Fe2 Hf3 Si3(010) surface (Cmcm, #63) by r2SCAN => work function 3.77 eV
Ge1 Pt2 Y1(201) surface (Pnma, #62) by r²SCAN+rVV10 => work function 4.15 eV
Sb1 Sc5 Te4(01-12) surface (R-3m, #166) by r2SCAN => work function 3.75 eV
A15 W3Si (Pm-3n), (111) surface by r2SCAN => work function 4.28 eV
Ta1 Te4(100) surface (P4/mcc, #124) by PBEsol => work function 4.72 eV
A15 Nb3Ge(221) surface by r2SCAN => work function 3.81 eV
Ge2 Mo1 Ti2(211) surface (P4/mbm, #127) by r2SCAN => work function 4.34 eV
As1 Nb3(130) surface (P42/n, #86) by r2SCAN => work function 3.74 eV
Cu1 Pd6 Te1(001) surface (C2/m, #12) by r2SCAN => work function 4.66 eV
Ru3 Si2 Y1(20-21) surface (P6/mmm, #191) by PBEsol => work function 4.49 eV
SrIrAl4Si2 (P4/mmm), (101) surface by r2SCAN => work function 3.10 eV
Cu2 Hf1 Rh1(112) surface (I4/mmm, #139) by r²SCAN+rVV10 => work function 4.64 eV
Mg1 Ni2(110) surface (Fd-3m, #227) by r²SCAN+rVV10 => work function 4.16 eV
Hf3 S1(170) surface (Cmcm, #63) by r2SCAN => work function 3.76 eV
Be2 Pt3(20-21) surface (P-3m1, #164) by r2SCAN => work function 5.01 eV
B1 Pt3(11-20) surface (P6322, #182) by r2SCAN => work function 5.54 eV
Fe8 Ni1(010) surface (C2/m, #12) by r2SCAN => work function 4.84 eV
Ga1 Ge3 Ni4(010) surface (Cm, #8), no spin by r2SCAN => work function 4.78 eV
Pb2 Pt1(110) surface (I4/mcm, #140) by r²SCAN+rVV10 => work function 3.95 eV
Al3 Ir2(015) surface (Immm, #71) by r2SCAN => work function 4.64 eV
Ge1 Sb1 Zr1(001) surface (P4/nmm, #129) by r2SCAN => work function 4.92 eV
CaZnSi (P63/mmc), (10-13) surface by r2SCAN => work function 3.23 eV
IrZnIn (Pnma), (102) surface by r2SCAN => work function 4.20 eV
Os3Ge7 (Im-3m), (211) surface by r2SCAN => work function 4.60 eV
C15 TmIr2(311) surface by r2SCAN => work function 4.13 eV
In3 Sb1 Se2(211) surface (I4/mmm, #139) by r²SCAN+rVV10 => work function 4.40 eV
LaCu3Si2 (C2/m), (001) surface by r2SCAN => work function 2.25 eV
CuHf4N3 (R-3m), (01-18) surface by r2SCAN => work function 3.02 eV
Co2 Ge2 La1(116) surface (I4/mmm, #139) by r2SCAN => work function 3.77 eV
Fe8 Zn1(301) surface (I4/mmm, #139) by r2SCAN => work function 4.77 eV
Co5Al4Ge (P4/mmm), (110) surface by r2SCAN => work function 4.87 eV
HfZrOs2 (Fm-3m), (211) surface by r2SCAN => work function 3.54 eV